DFT results

Q: What does MACE-MPA-0 (machine-learned potential) give for monoclinic Lu2TaNbO8 (P2)?
A: The shear modulus (Hill average) is 54.06 GPa, the Young's modulus (Hill average) is 139.7 GPa, the highest zone-centre vibration of the computed cell is 777.4 cm⁻¹, the energy of mixing from LuTaO4 and LuNbO4 in the P2/c structure is 3.765 meV/atom, the Poisson's ratio (Hill average) is 0.292 and the longitudinal speed of sound in a polycrystal is 4.627 km/s.